DFT results

compound  case  theory  remark  result
reaction Rh(cod)* + O* → Rh* + cyclo[CH(O)CH2CH2CHCHCH2CH2CH]* on Rh(211)  cod: 1,5-cyclooctadiene  RPBE//rev-vdW-DF2  the saddle has no imaginary mode on a rigid slab; the saddle is only one stage's, and another may be higher; DFT didn't follow the whole path  Ea relative to separately adsorbed reactants 2.97 eV
gaseous SnFBr  name: bromofluorotin  ωB97X-D3(BJ)  -  mode 1 harmonic frequency (3 modes sorted low to high) 144 cm⁻¹; mode 2 harmonic frequency (3 modes sorted low to high) 264 cm⁻¹; mode 3 harmonic frequency (3 modes sorted low to high) 597 cm⁻¹
oxidative addition RhCl(PF3)(g) + HCl(g) → RhHCl2(PF3)(g)  -  ωB97X-D3(BJ)  -  standard entropy of activation at 298 K (p° = 1 bar) on the triplet surface with respect to infinitely separated reactants -116.9 J/(mol K); ZPE(TS) − ZPE(separated reactants) for the triplet channel -1.4 kJ mol⁻¹
a single Al adatom on Mo(100)  -  RPBE  the same calculation in r2SCAN+rVV10 missed its lab check on metal adatoms  adsorption energy relative to the free atom (negative = bound) -4.273 eV
gas-phase dissociative ionization e⁻ + n-Si4H10 → SiH3SiH2SiH2SiH2⁺ (rearranged) + H + 2 e⁻  parent molecule: tetrasilane  PBE0-D3(BJ)//ωB97X-D3(BJ)  not checked against measurements  Eth (thermochemical, 0 K) 10.02 eV
amorphous InGaZnO4 of low density (4.75 g/cm³)  Zn atom (bonded to 3 O; 3.20 Å from the defect) at interstitial H (charge +1; as a hydroxyl; nearest metals Ga at 2.4 Å, Zn at 2.5 Å, Zn at 2.7 Å, Zn at 2.7 Å and Zn at 3.2 Å)  DFT (r2SCAN)  such values missed their lab check; a learned potential made the glass  ⁶⁷Zn quadrupole coupling constant (C_Q) 56.6 MHz; asymmetry parameter η of the electric field gradient tensor 0.13
baddeleyite (zirconia)  sulfur-on-oxygen substitution (S_O), 3-fold Zr-coordinated O site, mean distance 2.09 Å, total magnetic moment 0 μB for q = +6 and 1 μB for q = +5, metastable configuration for q = +5  hybrid DFT (HSE06)  it has rearranged away from the named sites; one charge is never the lowest (negative U); an unsure charge correction; such energies were too low in their lab check  vertical electron photoionization energy of the defect in charge state +5 2.18 eV
Si (silicon)  selenium–vacancy pair (Se_Si–Va_Si), overall spin moment 2 μB when the defect charge is 0, 1 μB when it is -1  DFT (r2SCAN)  the spin is unsure; one charge would lose its carrier to a band; such energies were too low in their lab check  vertical electron photoionization energy of the defect in charge state -1 0.12 eV; vertical PL energy, valence band hole captured by the defect at q = -1 0.65 eV